Simulation summary

Compound  Space group  Case  Theory  Remark  Result  experiment
SnBiSbSe4  R3m  -  rev-vdW-DF2  -  formation energy -0.37 eV/atom  -
Li<sub>3</sub>PS<sub>4</sub>  I-42m  (100) surface plane, 5.6 Å film  PET-OMat-S (machine-learned potential)  -  surface energy 0.42 J/m2  -
Mo<sub>2</sub>NbVO<sub>10</sub>  P4mm  neutral v<sub>O</sub> defect (next to 1 V), 28-atom cell  PW91  doubtful  density of states within about 0.4 eV of the Fermi level 0.294 states/eV per atom; spin polarisation near the Fermi level 5.96 %  -
ordered Si<sub>0.5</sub>Sn<sub>0.5</sub>  Pmm2  -  GGA-PBE  -  volume 27.8 Å³/atom  -
Sn<sub>8</sub>AuPt  -  (010) film, about 12 Å thick (on the ordered crystal's own axes), with Ge for the outermost Sn  GGA-PBE  -  work function 4.30 eV  -
Au3Cu2BiIn2Sn  P3m1  -  GGA-PBE  -  volume 23.0 Å³/atom  -
β-Sn  I41/amd  -  GGA-PBE  -  lattice constant a 5.915 Å; lattice constant c 3.220 Å; density 7.001 g/cm³; mean distance to the nearest neighbour 3.065 Å; shortest distance between two atoms 3.065 Å  a = 5.831, c = 3.182 Å (β), density 7.31 g/cm³ (white tin (tetragonal))
Mn<sub>2</sub>CrO<sub>6</sub>  Cmce  sheet, 1 layer  PBE+D3(BJ)  doubtful: the gap is so narrow that the bands may be crossed or inverted  calculated band gap 0.08 eV  -
cubic Laves phase Zn<sub>2</sub>Zr  -  Cd<sub>Zn</sub> defect, 1 in 16  r²SCAN  -  lattice constant a 7.387 Å; mean distance from the doped site to its 6 nearest neighbours 2.667 Å; change in volume per atom 1.823 %  -
CoTa<sub>2</sub>  I4/mcm  (101) surface plane, 9.5 Å film  GGA-PBEsol  -  calculated band gap 0.00 eV  bulk CoTa2 (C16, I4/mcm): band gap 0 eV (a metal, no gap)
Si<sub>3</sub>C  Imm2  neutral V<sub>Si</sub> defect (site 2 of 3), 40-atom cell, Si-rich  GGA-PBEsol  -  formation energy 1.00 eV  -
ordered Si<sub>0.5</sub>Ge<sub>0.5</sub>  P3m1  neutral V<sub>Ge</sub> defect, 36-atom cell  DFT-LDA  doubtful  net spin moment of the cell 0.494 μB; largest spin moment on one atom 0.083 μB  -
Al<sub>4</sub>CuRu  R-3m  (11-20) surface plane, 8.2 Å film  revPBE  -  calculated band gap 0.00 eV  -
RhGe  -  (001) film, about 10 Å thick, with Sb for the outermost Ge  GGA-PBE  -  density of states within about 0.2 eV of the Fermi level 0.508 states/eV per atom  -
B<sub>4</sub>Sb<sub>3</sub>As  P-43m  -  DFT-LDA  -  shear modulus (Hill average) 100.5 GPa; Young's modulus (Hill average) 233.8 GPa; Poisson's ratio (Hill average) 0.163; Vickers hardness (empirical estimate) 15.18 GPa; longitudinal speed of sound in a polycrystal 6.379 km/s; transverse speed of sound in a polycrystal 4.048 km/s  -
AlCuCo  F-43m  Zn<sub>Al</sub> defect, 12.5% Zn  r²SCAN  doubtful: the cells may differ in a second way, such as a distortion that only some of them made, so their differences needn't come from the stated change  density of states within about 0.4 eV of the Fermi level 0.556 states/eV per atom; spin polarisation near the Fermi level -27.61 %; net spin moment of the cell 13.88 μB; largest spin moment on one atom 1.824 μB  -
BaSrF4  R-3m  Y substituting for Ba, 1 in 4  GGA-PBE  -  lattice constant a 4.233 Å; lattice constant c 20.80 Å; mean distance from the doped site to its 8 nearest neighbours 2.328 Å; change in volume per atom -3.953 %  -
SnMgCaPBr<sub>3</sub>  Pmmm  -  MACE-MPA-0 (machine-learned potential)  doubtful: the cell and its end members may not have kept one structure  energy of mixing from Mg2SnPBr3 and Ca2SnPBr3 in the P4/mmm structure 4.980 meV/atom  -
InGa4P5  Cm  neutral P vacancy (site 3 of 5), 30-atom cell  GGA-PBEsol  -  mean outward shift of the defect site's first shell of neighbours -0.209 Å; largest shift of a host atom 0.351 Å  -
Co<sub>3</sub>Mn  Pmmm  (110) surface plane, 8.1 Å film  GGA-PBE  -  work function 4.68 eV  -
WMo2  P-3m1  Cr substituting for W, 1 in 9  r²SCAN  -  density of states within about 0.4 eV of the Fermi level 0.577 states/eV per atom  -
rutile MgF<sub>2</sub>  P4<sub>2</sub>/mnm  neutral V<sub>F</sub> defect, 24-atom cell  revPBE+D3(BJ)  -  calculated widest gap near the Fermi level 5.115 eV; calculated gap between filled and empty levels 0.000 eV  undoped MgF2 (P42/mnm): optical gap 11.8 eV (single crystal)
ordered AlAs<sub>0.75</sub>P<sub>0.25</sub>  P-43m  Zn<sub>Al</sub> defect, 1 in 16  r²SCAN  -  substitution energy 1.47 eV  -
BaSi  Cmcm  (001) surface plane, 10.2 Å film  rSCAN  -  calculated band gap 0.00 eV  -
rutile GeO2  P42/mnm  (100) surface, 4.4 Å film  GGA-PBEsol  -  ionization energy 8.61 eV  -
ZrMoCN  P3m1  -  PET-OMat-S (machine-learned potential)  -  lowest optical phonon at the zone centre (negative if imaginary) 152.4 cm⁻¹  -
B2 CsCl  -  (110) surface plane, 8.4 Å film  HSE  -  electron affinity 0.97 eV  -
CdHgSTe  P3m1  (11-20) surface, 4.3 Å film  DFT-LDA  -  electron affinity 3.91 eV  -
ordered K<sub>0.5</sub>Na<sub>0.5</sub>I  R-3m  neutral K<sub>Na</sub> defect, 28-atom cell, from the pure elements  GGA-PBEsol  -  formation energy -0.35 eV  -
ordered In<sub>0.5</sub>Ga<sub>0.5</sub>S  R3m  sheet, 1 layer  PBE+D3(BJ)  doubtful  electron affinity 4.23 eV  -
MoTaSe<sub>4</sub>  Cm  -  r²SCAN+rVV10  -  density of states within about 0.2 eV of the Fermi level 0.494 states/eV per atom  -
Rb2Zr3OF12  R-3m  K substituting for Rb (site 3 of 3), 1 in 4  GGA-PBEsol  -  lattice constant a 7.713 Å; lattice constant c 29.42 Å; mean distance from the doped site to its 6 nearest neighbours 2.788 Å; change in volume per atom -1.265 %  -